Computed values

AuAg$_2$Sn (P$\bar{6}$m2) | GGA-PBEsol | ρλ product along [001] 12.21 10⁻¹⁶ Ω m² | VRH Poisson's ratio 0.433 | polycrystalline longitudinal sound velocity 3.151 km/s | transverse elastic wave velocity in the polycrystal 1.079 km/s | θ$_D$^el 137.5 K
CaNi2P2 (I4/mmm), on the lattice of LaNi2P2 | GGA-PBEsol | ρλ product along [001] 10.79 10⁻¹⁶ Ω m²
TaWMoAs3 (P3m1), on the lattice of TaWMoP3 | GGA-PBEsol | ρλ product along [001] 10.98 10⁻¹⁶ Ω m²
HfTiC$_2$ (R$\bar{3}$m) | GGA-PBEsol | ρλ product along [001] 22.20 10⁻¹⁶ Ω m²
MoIrAgCu (P3m1) | GGA-PBE | ρλ product along [001] 16.86 10⁻¹⁶ Ω m²
Ru$_2$Ni (P6$_3$/mmc) | GGA-PBEsol | ρλ product along [001] 5.421 10⁻¹⁶ Ω m² | VRH shear modulus G 137.1 GPa | VRH-averaged elastic modulus E 356.8 GPa | c$_{11}$ 509.3 GPa | c$_{12}$ 214.6 GPa | c$_{13}$ 178.4 GPa
Lu (lutecium) (P6$_3$/mmc), at 4 GPa | GGA-PBEsol | ρλ product along [001] 5.545 10⁻¹⁶ Ω m²
TaNbC (P3m1) | GGA-PBEsol | ρλ product along [001] 24.27 10⁻¹⁶ Ω m²
TaMoS$_3$Te (P3m1) | PBE+D3(BJ) | ρλ product along [001] 7655 10⁻¹⁶ Ω m²
AlB2-type HfB2 (P6/mmm) | AM05 | ρλ product along [001] 23.43 10⁻¹⁶ Ω m²
HfZr$_2$C$_3$ (I4/mmm) | GGA-PBE | ρλ product along [001] 34.03 10⁻¹⁶ Ω m²
BaRu$_2$Bi$_2$ (I4/mmm) | GGA-PBE | ρλ product along [001] 30.92 10⁻¹⁶ Ω m²